| Crystal | Symmetry | Theory | Energy of formation [eV per atom] |
|---|---|---|---|
| Br₂Na₂ORb₂ | No. 139 | PBE+D3(BJ) | -1.48 |
| Hf4VC5 | I4/mmm | MACE-MPA-0 (machine-learned potential) | -0.82 |
| BaHf₂O₆Pb | No. 121 | DFT-PBE | -2.97 |
| KYHf2O6 | Amm2 | MACE-MPA-0 (machine-learned potential) | -3.37 |